{"compound": "hydroxylated α-Al2O3(0001) with a bridging OH density of 15.3 nm⁻²", "system": "gain peak (mostly the C-H stretch of CH3 bonded to O) in the infrared difference spectrum (after less before, reacting groups only, field normal to the surface, 20 cm-1 line width) of the step O-H* + Hf(MeCp)2Me(OMe) → O-Hf(MeCp)2(OMe)* + CH4, supercell cross-section 1.4 nm²", "method": "r²SCAN+rVV10", "remark": "such values missed their lab check in r2SCAN+rVV10; the product may have lower forms", "harmonic normal-mode frequency [cm⁻¹]": 3002}
{"compound": "amorphous HfO2/amorphous SiO2 heterostructure", "system": "O atom (bonded to 1 Si at 1.62 Å and 2 Hf at 2.13 to 2.32 Å; 2.4 Å from the defect's centre; 1.0 Å into the amorphous HfO2 from the interface) at an O vacancy (charge 0; 2.7 Å into the amorphous HfO2 from the interface) in a stack", "method": "r²SCAN ΔSCF on HSE06 geometries", "remark": "atoms' shifts narrowly missed their lab check; one small model of the interface", "O 1s binding energy shift with respect to the same atom without the defect [eV]": -0.06}
{"compound": "amorphous SiO2 with 4.1 OH per nm²", "system": "C atom (in a molecule with no bond to the surface; bonded to H and 2 C; one of 3 alike) of intact adsorbed pyridine, coverage 0.69 per nm²", "method": "r²SCAN ΔSCF on r²SCAN+rVV10 geometries", "remark": "not checked against measurements; one small patch, and a learned potential made the glass; the surface is metastable, as it has a lower form", "core-level C 1s binding-energy shift (relative to C bonded to H and 2 C in gaseous pyridine, 1.39 and 1.39 Å from its heavy neighbours) [eV]": -0.14, "initial-state part of the C 1s shift (relative to C bonded to H and 2 C in gaseous pyridine, 1.39 and 1.39 Å from its heavy neighbours) [eV]": 0.54, "final-state (screening) part of the C 1s shift (relative to C bonded to H and 2 C in gaseous pyridine, 1.39 and 1.39 Å from its heavy neighbours) [eV]": -0.68}
{"compound": "amorphous InGaZnO4 (a-InGaZnO4)", "system": "O atom (bonded to 2 Ga and 2 Zn; to 1 Ga and 2 Zn without the defect; 3.53 Å from the defect) at an O vacancy (charge 0; the missing O was bonded to 2 Ga and 2 Zn; nearest metals Ga at 1.4 Å, Zn at 1.6 Å, Zn at 2.3 Å, Ga at 2.4 Å and Zn at 3.5 Å)", "method": "HSE06 on r²SCAN geometries", "remark": "such values missed their lab check; a learned potential made the glass", "¹⁷O NMR quadrupolar coupling parameter C_Q [MHz]": -3.10}
{"compound": "4H-SiC", "space_group": "P6_3mc, No. 186", "system": "pair made of a F interstitial and a F interstitial (F_i–F_i), 4H polytype, charge -1, spin 1/2, about Cs symmetry, nucleus: Si with 4 C at 1.81 to 1.90 Å, 1.81 Å from the atom with the most spin, mean of 2 alike", "method": "DD-PBE0 on HSE06 geometries", "remark": "this charge is never the stable one; the isotropic part lacks core polarization", "isotropic hyperfine constant a(²⁹Si) [MHz]": 21.8, "silicon-29 dipolar hyperfine coupling constant (A∥ − A_iso)/2 [MHz]": 0.65}
{"compound": "adsorbed CH2C(C)O on Ru(10-11)", "method": "rev-vdW-DF2", "shortest C–Ru bond length between adsorbate and surface [angstrom]": 2.08, "shortest O–Ru bond length between adsorbate and surface [angstrom]": 2.18, "r_max(C–C), adsorbate-internal bonds [angstrom]": 1.46, "C-H bond length of the adsorbed species [angstrom]": 1.09, "C-O bond length of the adsorbed species [angstrom]": 1.38}
{"compound": "gaseous InCpMe", "system": "name: (cyclopentadienyl)(methyl)indium", "method": "binary-encounter-Bethe (BEB) theory on Hartree-Fock orbitals with an ωB97M-V threshold", "remark": "not checked against measurements", "electron-impact total ionization cross section (TICS) at 8 eV [Å²]": 0.272, "electron-impact total ionization cross section (TICS) at 10 eV [Å²]": 1.23, "electron-impact total ionization cross section (TICS) at 12 eV [Å²]": 2.52, "electron-impact total ionization cross section (TICS) at 15 eV [Å²]": 4.35, "electron-impact total ionization cross section (TICS) at 20 eV [Å²]": 8.12, "electron-impact total ionization cross section (TICS) at 30 eV [Å²]": 13.4}
{"compound": "Mo(CH3NCH2)(N(CH3)2)3 adsorbed on Mo(111)", "method": "rev-vdW-DF2", "remark": "this method missed its lab check; some starts fell apart, so it may be short-lived", "formation energy taking Mo(s), CH4(g), NH3(g) and H2(g) as the reference states [eV]": 5.12}
{"compound": "decomposition of adsorbed MoOCl4 to adsorbed MoCl4 and adsorbed O on silicon-terminated tetragonal MoSi2(112) with 12.1 preadsorbed oxygen atoms per square nanometer", "system": "cell cross-section 1.24 nm^2", "method": "RPBE//rev-vdW-DF2", "remark": "the layer has a lower arrangement that the search missed; the barrier may be too high, as the path starts above the reactants' lowest state; the surface itself rearranges; may include a further rebuilding of the surface", "apparent activation energy relative to the gas-phase reactant [eV]": 1.57}
{"compound": "Ca-substituted perovskite SrTiO3 (4 Ca on Sr sites per 8 formula units)", "system": "one quasi-random cell, (001) film clamped to the lattice of LaNiO3, space group Pm, pseudocubic axes a ≤ b, single domain at 0 K and fixed strain", "method": "r²SCAN+rVV10 with PBEsol's Born charges and ε∞", "remark": "this method missed its lab check; the perovskite cell's tilts and polarity may come from its cation order; for one orientation of the dopants; the cell is polar, so this may be a frozen ferroelectric's response; r2SCAN+rVV10 missed a lab check of how strain shifts anatase's soft mode; omits the quantum motion that keeps real SrTiO3 non-polar", "P_ind normal to the film (E = 1 MV/cm, softer sense) [μC/cm²]": 6.41, "capacitive energy density at 1 MV/cm (E ⊥ film plane, softer bias direction) [J/cm³]": 3.53}
{"compound": "NH3 adsorbed on bare Pt(111)", "system": "coverage 0.94 per nm², intact", "method": "vdW-DF2", "remark": "the same calculation in r2SCAN+rVV10 missed its lab check", "E_ads (negative for stable adsorption) [eV]": -0.87}
{"compound": "Si(111):F with one F per top Si", "system": "etch step (*Si)3Si• + HBr(g) → (*Si)3SiBr + H(g) (the dangling bond taking Br from HBr), 1.15 nm^2 surface supercell", "method": "HSE06-D3(BJ)//r²SCAN+rVV10", "remark": "this method missed its lab check on barriers; semilocal DFT tends to lower or remove radicals' barriers", "activation energy from the adsorbed state [eV]": 0.69, "transition-state energy relative to the separated reactants [eV]": 0.36, "reverse barrier from the adsorbed products [eV]": 0.15, "overall barrier including desorption (largest rise from any state to a later one) [eV]": 0.69}
{"compound": "gas-phase reaction SnCl2 → SnCl + Cl", "method": "a collision-limit estimate on CCSD(T)//PBE0-D3(BJ)", "remark": "not checked against measurements; spin-orbit coupling is treated only roughly", "log₁₀ of the upper-bound high-pressure-limit rate coefficient in s⁻¹ at 200 °C": -25.3, "log₁₀ of the upper-bound high-pressure-limit rate coefficient in s⁻¹ at 300 °C": -18.1, "log₁₀ of the upper-bound high-pressure-limit rate coefficient in s⁻¹ at 400 °C": -13.1}
{"compound": "the gas-phase dissociative electron attachment e⁻ + Zn(SiCl3)Cl → Zn(SiCl3) + Cl⁻", "method": "r²SCAN-D4//ωB97X-D3(BJ)", "remark": "not checked against measurements", "thermochemical reaction threshold ΔE(0 K) [eV]": 0.89}
{"compound": "reactant complex of the gas-phase reaction Hf(CH3O)3Cp + Si(NH2)4 → Hf(CH3O)3(NH2) + Si(NH2)3(cyclo[CHCHCHCHCH])", "system": "singlet; second reactant: a molecular model of an amino group; surface modeled: silicon nitride", "method": "ωB97X-D3(BJ)", "relative entropy at 298 K and 1 bar (vs. separated reactants) [J/(mol K)]": -213.2, "length of the additional Hf-N bond between the two reactants [angstrom]": 2.44, "Hf-N Mayer bond order (extra bond between the reactants)": 0.34, "sum of Hirshfeld charges on the atoms of the first reactant [e]": -0.34}
{"compound": "β-Si3N4", "system": "pair made of Ti on the Si site and the N vacancy (Ti_Si–V_N), charge +1, on the N site with 3 Si at 1.73 Å, atom: Si with 3 N at 1.72 to 1.76 Å, 1.7 Å from the defect", "method": "PBEsol ΔSCF on r²SCAN geometries", "remark": "such values missed their lab check; the frozen core may make Si's shifts 10 to 20% too large", "ΔBE(Si 2p) vs. defect-free bulk [eV]": 0.36}
{"compound": "bare HfO2(001) (monoclinic, rearranged, 8.5 HF adsorbed per nm²)", "system": "1.05 nm^2 surface supercell", "method": "r²SCAN+rVV10", "remark": "a rebuilt layer, which a real surface needn't reach", "back bonds broken per computational cell": 2}
{"compound": "gas-phase dissociative ionization e⁻ + SnMe3(OiPr) → SnMe2(OiPr) + CH3⁺ + 2 e⁻", "method": "B2GP-PLYP-D3(BJ)//ωB97X-D3(BJ)", "remark": "not checked against measurements", "thermochemical reaction threshold ΔE(0 K) [eV]": 12.63}
{"compound": "a free-standing (111) film of 5 cation layers cut from polar orthorhombic (Pca21) Hf0.5Zr0.5O2", "system": "polar axis c, Hf and Zr in alternate planes, with 3 NH3 taken up on each face per 45 Å² cell", "method": "r²SCAN+rVV10", "remark": "not checked against measurements", "interplanar spacing of cation planes 1 and 2, indexed from the surface the polarization points toward [angstrom]": 2.876, "interplanar spacing of cation planes 2 and 3, indexed from the surface the polarization points toward [angstrom]": 2.977, "interplanar spacing of cation planes 3 and 4, indexed from the surface the polarization points toward [angstrom]": 2.964, "interplanar spacing of cation planes 4 and 5, indexed from the surface the polarization points toward [angstrom]": 2.945}
{"compound": "AlH(N,N′-dimethylacetamidinate) adsorbed on Al/Sc-terminated Al3Sc(111)", "system": "Me-amd: N,N'-dimethylacetamidinate", "method": "optB88-vdW//rev-vdW-DF2", "remark": "the same calculation in rev-vdW-DF2 missed its lab check", "formation energy taking Al(s), CH4(g), NH3(g) and H2(g) as the reference states [eV]": 2.10}
{"compound": "neutral Li atom interacting with a neutral Cs atom in vacuum", "system": "for the lowest-energy unrestricted determinant found", "method": "scalar-relativistic r²SCAN", "⟨S^2⟩ at 0.1 Å separation": 0.00, "⟨S^2⟩ at 0.125 Å separation": 2.01, "⟨S^2⟩ at 0.15 Å separation": 2.00, "⟨S^2⟩ at 0.2 Å separation": 2.00, "⟨S^2⟩ at 0.25 Å separation": 2.00, "⟨S^2⟩ at 0.3 Å separation": 2.00}
{"compound": "gaseous CoCl2(NMe3)", "method": "ωB97M-V//PBE0-D3(BJ)", "ground-state 2S+1": 4}
{"compound": "gaseous NiCp(OH)", "system": "name: (cyclopentadienyl)(hydroxo)nickel", "method": "r²SCAN-D4//ωB97X-D3(BJ)", "remark": "not checked against measurements; the double hybrid and the other functionals disagree", "vertical first electron affinity [eV]": 0.60, "adiabatic electron affinity EA_ad [eV]": 0.91, "VDE (anion) [eV]": 1.53}
{"compound": "N on O's site in amorphous In-Ga-Zn oxide (In:Ga:Zn = 2:2:1)", "system": "at an O site originally bonded to Ga at 1.86 Å, Ga at 1.92 Å, In at 2.17 Å", "method": "HSE", "remark": "a learned potential made the glass; not checked against measurements, and a related check on crystals missed; a single hole may be bound too weakly; one site in one model", "effective correlation energy U [eV]": 0.19}
{"compound": "bare copper(111)", "system": "reaction Ru(EtCp)2 → C14H17Ru* + H* (by C-H scission; Ru(EtCp)2 = bis(ethylcyclopentadienyl)ruthenium) at a full inhibitor layer of HCOOH (bound by HCOOH → CHO2* + ½ H2; 6.7 per nm²), less one molecule per cell,, simulation cell cross-section 1.48 nm²", "method": "optB88-vdW//r²SCAN+rVV10", "remark": "not checked against measurements", "E(adsorbed products) − E(separated reactants) [eV]": 0.65}
{"compound": "La,Ga-codoped polar orthorhombic (Pca2_1) ZrO2 with La on 3.12% and Ga on 3.12% of the cation sites and compensating vacancies on 1.56% of the O sites", "system": "fully relaxed, one Zr30LaGaO63 SQS, uniform shift-across (SA) switching path through Pbcm, O passing through the cation planes", "method": "LDA", "remark": "the same calculation in r2SCAN+rVV10 missed its lab check; real films switch at far lower fields", "intrinsic switching field from the maximum slope of the energy path, forward [MV/cm]": 14.2, "intrinsic coercive field from the maximum slope of the switching path, backward [MV/cm]": 14.2}
{"compound": "W(110)/a-Al2O3/W(110)", "system": "Al atom (bonded to 4 O at 1.77 to 1.85 Å; 3.6 Å into the amorphous Al2O3 from the electrode's outer plane) in a stack", "method": "r²SCAN ΔSCF", "remark": "atoms' shifts narrowly missed their lab check; one small model of the interface; the stack has a lower, rebuilt form; the oxide's binding energies are probably too high", "Al 2p BE (vs. E_F, calibrated to one measured line) [eV]": 75.70}
{"compound": "the gas-phase dissociative electron attachment e⁻ + TiCp(OH) → Ti(OH) + Cp⁻", "method": "B2GP-PLYP-D3(BJ)//ωB97X-D3(BJ)", "remark": "not checked against measurements; a ground state's spin is unsure", "thermochemical reaction threshold ΔE(0 K) [eV]": 2.83}
{"compound": "the reaction SiHF3* → SiF3* + H* on Rh(211)", "method": "optB88-vdW//rev-vdW-DF2", "remark": "the same calculation in rev-vdW-DF2 missed its lab check; the path may rise further; it probably has a faster way to split; only an estimate, as no saddle converged", "activation barrier relative to the adsorbed reactant [eV]": 0.03, "apparent activation energy relative to the gas-phase reactant [eV]": -0.27}
{"compound": "gaseous Ir(hfac)(CO)", "system": "name: carbonyl(hexafluoroacetylacetonato)iridium", "method": "ωB97M-V//ωB97X-D3(BJ)", "Ir 5d contribution to the orbital occupied by the extra electron at the optimized anion geometry [%]": 58, "Ir 6s contribution to the orbital occupied by the extra electron at the optimized anion geometry [%]": 36, "RMS radius of the excess-electron orbital in the relaxed anion [angstrom]": 1.5}
{"compound": "non-polar orthorhombic (Pbcn) HfO2 with Ti on 3.12% of the cation sites", "system": "stress-free, one quasi-random Hf31TiO64 cell", "method": "r²SCAN+rVV10", "Q_Bader(Ti), mean [e]": 2.38, "Q_Bader(Hf), mean [e]": 2.74, "Q_Bader(O), mean [e]": -1.36}
{"compound": "intermetallic NiAl", "space_group": "Pm-3m, No. 221", "system": "copper on a nickel site at an antiphase domain boundary lying on (110), displacement vector 1/2[1-11], after lateral displacement from the ideal structure", "method": "r²SCAN", "Bader charge of Cu at the site nearest the fault plane [e]": -1.27, "shortest interatomic distance from Cu at the site adjacent to the fault plane (closest site) [angstrom]": 2.498, "Q_Bader(Cu), far from the fault [e]": -1.47, "d_NN(Cu) far from the fault [angstrom]": 2.509, "V_rel (far from the fault) [Å^3]": 2.0}